Calculated properties

wurtzite GaN doped with 16.7% Sb on the cation sites, zero external stress, random alloy modelled by one Ga₄₀Sb₈N₄₈ SQS / HSE06 hybrid DFT (remark: not checked against measurements) / thickness-mode electromechanical coupling coefficient kt² 0.1 %